DFT results

rVV10 predicts that a sheet of UNI (P4/nmm) (1 layer) has an energy of cleavage of 0.37 J m-2. DFT (r2SCAN) predicts that the (111) surface of L12 YPd3 (Pm-3m) (7.0 Å film) (remark: doubtful) has an electron work function of 4.07 eV. PBEsol+DMFT gives L12 VPd<sub>3</sub> a computed band gap of 0.00 eV. DFT (r2SCAN) predicts that hexagonal Zr<sub>4</sub>C<sub>2</sub>TeSe (P-6m2) has an average DOS within approximately ±0.2 eV of the Fermi level of 0.216 states/eV per atom. HSE12 predicts that the (110) facet of tetragonal ordered Fe<sub>2</sub>Ga<sub>0.5</sub>Al<sub>2.5</sub> (P4/mmm) (8.2 Å film) has a computed band gap of 0.00 eV. hybrid DFT (HSE06) gives monoclinic CeRuSn (C2/m) (remark: doubtful: it includes the strain energy of another functional's geometry) a formation enthalpy of -0.85 eV/atom. DFT (PBEsol) predicts that the (010) facet of monoclinic AuCoS<sub>2</sub> (P2/c) (13.2 Å film) has a computed band gap of 0.00 eV. DFT (r2SCAN) predicts that wolframite-type indium niobate has a computed band gap of 3.75 eV.